Calculated properties

Pa3Rh3Sb4 (I-43d) was studied in DFT (r2SCAN), where its formation enthalpy equals -0.94 eV per atom.
Within DFT (r2SCAN), Ba2NF (R-3m) is found to have a formation enthalpy of -1.97 eV per atom.
Within r2SCAN+U, a substitutionally disordered alloy of In1.5V0.5O3 (R-3c) is found to have a formation enthalpy of -2.04 eV per atom.
Within r2SCAN+rVV10, GaTe (C2/m) is found to have a formation enthalpy of -0.33 eV per atom.
Within r2SCAN+rVV10, Tl3TiCl7 (Cm) is found to have a formation enthalpy of -1.52 eV per atom.
Within r2SCAN+rVV10, BiS2 (C2/m) is found to have a formation enthalpy of -0.37 eV per atom.
Within DFT (r2SCAN), RuB2 (Pmmn) is found to have a formation enthalpy of -0.31 eV per atom.
Within r2SCAN+rVV10, TlIn2Sn2Cl7 (C2/m) is found to have a formation enthalpy of -1.09 eV per atom.
pyrite-type magnesium dioxide was studied in DFT (r2SCAN), where its formation enthalpy equals -1.87 eV per atom. In experiments on MgO2 (Pa-3), the formation enthalpy is -148.9 kcal/mol, or -2.152 eV/atom (298 K).
A substitutionally disordered alloy of ScAs0.5S0.5 (Fm-3m) was studied in DFT (r2SCAN), where its formation enthalpy equals -1.87 eV per atom.
Ga2NpF6 (P-3m1) was studied in r2SCAN+rVV10, where its formation enthalpy equals -2.90 eV per atom.
Within r2SCAN+rVV10, PaH2Cl2 (R-3m) is found to have a formation enthalpy of -1.37 eV per atom.
Within r2SCAN+rVV10, Cs3OF (P21/m) is found to have a formation enthalpy of -1.85 eV per atom.
A substitutionally disordered alloy of Zn0.067Pb0.933Te (Fm-3m) was studied in r2SCAN+rVV10 (remark: The cell didn't keep the structure that is given, since its atoms moved up to 1.3 Å from their sites, so its values are those of a distorted form), where its formation enthalpy equals -0.47 eV per atom.
Within DFT (r2SCAN), YbCuSi (P63/mmc) is found to have a formation enthalpy of -0.57 eV per atom.
Within DFT (r2SCAN), a substitutionally disordered alloy of Ca0.25Ba0.75MoO4 (I41/a) is found to have a formation enthalpy of -2.74 eV per atom.
A substitutionally disordered alloy of ZnGe0.25Si0.75N2 (Pna21) was studied in DFT (r2SCAN), where its formation enthalpy equals -0.80 eV per atom.
La2CoIrO6 (P21/c) was studied in DFT (r2SCAN), where its formation enthalpy equals -2.41 eV per atom.
BaSrPtGa (R3m) was studied in r2SCAN+rVV10, where its formation enthalpy equals -0.69 eV per atom.
A substitutionally disordered alloy of Ca0.267In0.733Te (Fm-3m) was studied in r2SCAN+rVV10, where its formation enthalpy equals -0.75 eV per atom.
A substitutionally disordered alloy of Hf0.524Ti1.476Cu (I4/mmm) was studied in DFT (r2SCAN), where its formation enthalpy equals -0.11 eV per atom.
Within DFT (r2SCAN), CaGaN (P4/nmm) is found to have a formation enthalpy of -0.86 eV per atom.
A substitutionally disordered alloy of Bi2O2Te0.125Se0.875 (I4/mmm) was studied in DFT (r2SCAN), where its formation enthalpy equals -1.03 eV per atom.
A substitutionally disordered alloy of Ho0.25Gd0.75TaO4 (P2/c) was studied in DFT (r2SCAN), where its formation enthalpy equals -3.53 eV per atom.
A substitutionally disordered alloy of ZnSi0.75Ge0.25As2 (I-42d) was studied in DFT (r2SCAN), where its formation enthalpy equals -0.27 eV per atom.
Within r2SCAN+rVV10, SrAl (R-3m) is found to have a formation enthalpy of -0.23 eV per atom.
Within r2SCAN+rVV10, a random alloy of CdTe0.114Se0.886 (F-43m) is found to have a formation enthalpy of -0.70 eV per atom.
Within DFT (r2SCAN), a substitutionally disordered alloy of Ga0.246Al0.754P (F-43m) is found to have a formation enthalpy of -0.69 eV per atom.
Tl3BiO3 (P21/m) was studied in r2SCAN+rVV10, where its formation enthalpy equals -0.91 eV per atom.
Within r2SCAN+U, a random alloy of BiFe0.25Al0.75O3 (R3c) is found to have a formation enthalpy of -2.14 eV per atom.
Within r2SCAN+rVV10, Hg2CdS3 (Cc) is found to have a formation enthalpy of -0.39 eV per atom.
Within r2SCAN+rVV10, Cu2WTe4 (P-42m) is found to have a formation enthalpy of -0.04 eV per atom.